Computed values

[rev-vdW-DF2] reaction Zr(CH3)2(Cp)* → Zr(CH3)2* + (Cp)* on Al-terminated D023-ZrAl3(110) (remark: a much lower path may exist; DFT didn't follow the whole path): length of the breaking Zr-C bond in the transition state = 3.51 Å, ν‡ (magnitude of the imaginary frequency, fixed slab) = 21 cm-1, total net Bader charge of the adsorbed species in the TS geometry = -0.71 e, ΔZPE‡ (forward) = -0.12 eV